First-principles data

compound  system  theory  remark  reaction free energy (25 °C, 1 bar of each gas) [eV]  reaction free energy (400 °C, 1 bar of each gas) [eV]  reaction free energy (900 °C, 1 bar of each gas) [eV]
Si4O5N2 in non-crystalline form  reaction Si-N + HCl → Si-Cl + H-N of one molecule with one Si-N bond, one scissile bond of 1.62 Å selected for a low-lying transition state, with 4 N around the target Si and 2 Si around the leaving N, whose other bond is at 142° to it  r2SCAN+rVV10  this method missed its lab check on reaction energies; a learned potential made the glass; the attacked bond doesn't fully break  -0.33  0.27  1.06